HSE06+D3(BJ) run on triclinic In2TeS [P1] finished: atomic volume = 26.7 Å3/atom
HSE run on tetragonal BaSr2Zn [P4mm] (remark: doubtful) finished: average Fermi velocity = 2.267 10⁵ m/s
B3PW91 run on rhombohedral InAlN2 [R3m], (10-10)-plane biaxial strain: +1.5% finished: theoretical minimum direct band gap = 2.092 eV [lab value: Al0.5In0.5N (alloy, wurtzite, P63mc): optical gap = 2.56 eV (film, sputtered on sapphire, degenerate n-type 10^20-10^21 cm-3, Burstein-Moss shifted)]
LDA (VWN) run on hexagonal Ag2Zn4AlSi [P-6m2] finished: DOS within ~0.2 eV of EF = 0.307 states/eV per atom
optB88-vdW run on cubic Ru2Si [Fm-3m] finished: DOS within ~0.2 eV of EF = 1.151 states/eV per atom, average Fermi velocity = 4.760 10⁵ m/s
r²SCAN run on orthorhombic InAl3P3As [Amm2], under 2 GPa finished: min. optical phonon freq. at Γ (imag. as negative) = 58.69 cm^-1, κl,avg (300 K) = 31.93 W/(m K), average lattice thermal conductivity of the isotopically pure crystal at 300 K = 31.99 W/(m K)
GGA-PBEsol run on orthorhombic Ta2VSi2Ge [Cmmm] finished: DOS within ~0.2 eV of EF = 0.533 states/eV per atom
HSE run on trigonal NiPd2In3 [P-3m1] finished: B0 = 131 GPa
HSEsol run on orthorhombic TiCu2 [Cmcm] finished: atomic volume = 12.8 Å3/atom
HSE run on monoclinic MgZn2AsClI2 [Pm] finished: ΔHf = -0.90 eV atom⁻¹
GW (G0W0@r²SCAN) run on rhombohedral scandium sesquitelluride [R-3c] finished: theoretical bandgap energy = 1.44 eV
PET-OMat-S (machine-learned potential) run on orthorhombic SrAu2InSn [Imm2] (remark: without LO-TO splitting) finished: ω_max(Γ) = 167 cm^-1
HSE run on tetragonal InGa2P3 [I-4m2], (001)-plane biaxial strain: +1.2% finished: atomic volume = 22.3 Å3/atom
HSE run on triclinic CoSnCl5F [P1], under 0.5 GPa finished: largest on-site spin moment = 2.692 μ_B
GGA-PBEsol run on SrCdS2O8 [R-3] finished: static dielectric constant = 10.4
DFT-LDA run on orthorhombic Mg2PbSnS4 [Pmm2] finished: atomic volume = 20.8 Å3/atom
GGA-PBEsol run on tetragonal CuHg2InSe4 [I-4], (001)-plane biaxial strain: -0.5% finished: theoretical bandgap energy = 0.00 eV
GGA-PBEsol run on tetragonal LiCuGa2Se4 [I-42m], under uniaxial strain of -0.5% in the [100] direction finished: atomic volume = 21.9 Å3/atom
HSE run on hexagonal Ti3Ru5 [P-6m2], in the Mo3Ru5 lattice finished: theoretical bandgap energy = 0.00 eV
r²SCAN run on monoclinic Ca2Ti2SnSiO10 [C2], (010)-plane biaxial strain: +2.25% finished: energy relative to the unstrained structure = 7.417 meV/atom, mean in-plane stress σ∥ (positive = tensile) = 4.109 GPa
HSE run on Mg2Cd5STe6 [R3m], +2.4% biaxial strain in the (0001) plane, other dimensions held finished: min. optical phonon freq. at Γ (imag. as negative) = 18.51 cm^-1
r²SCAN run on Ca2HfZrO6 [C2/m] finished: hole effective mass mh* harmonically averaged over directions = 0.963 m_e, highest Γ-point phonon frequency of the simulation cell = 731.0 cm^-1, enthalpy of mixing ΔH_mix from the Cmcm end members CaZrO3 and CaHfO3 = 0.330 meV/atom
rVV10 run on Hf2SSeTe2 [Pm] (remark: without LO-TO splitting) finished: ω_max(Γ) = 262 cm^-1
PET-MAD-S 1.6 (machine-learned potential) run on rhombohedral MgHgZn3Se5 [R3m] finished: B0 = 54 GPa
HISS run on orthorhombic BSeCl [Amm2], under uniaxial strain of +2% in the [010] direction finished: theoretical bandgap energy = 3.38 eV
SCAN run on L12 Au3Li finished: theoretical bandgap energy = 0.00 eV
GGA-PBEsol run on orthorhombic BaPbLu4O8 [Amm2], (001)-plane biaxial strain: -3% finished: static dielectric constant = 26.1
PET-OMAD-S (machine-learned potential) run on orthorhombic Sc2TiN [Immm] finished: G_VRH = 49.63 GPa, Hill-averaged Young's modulus = 125.5 GPa, Poisson's ratio (Hill) = 0.264, polycrystalline longitudinal sound velocity = 6.356 km s⁻¹, transverse acoustic velocity vT in polycrystalline form = 3.598 km s⁻¹, θD^el = 468.5 K
GGA-PBEsol run on T′-lanthanum copper oxide [I4/mmm], (001)-plane biaxial strain: -2% finished: phonon resistivity ρph perpendicular to c at T = 300 K = 11.78 μΩ·cm, λep = 0.134, electron mean free path at 300 K = 23.02 nm
r²SCAN+D3(BJ) run on tetragonal YGa3N4 [I-42m] finished: static dielectric constant = 11.5
BEEF-vdW run on rhombohedral Ta3NbS8 [R-3m] finished: DOS within ~0.4 eV of EF = 0.478 states/eV per atom
PET-MAD-S 1.6 (machine-learned potential) run on orthorhombic In3Ga2AsSb4 [Imm2] (remark: without LO-TO splitting) finished: ω_max(Γ) = 217 cm^-1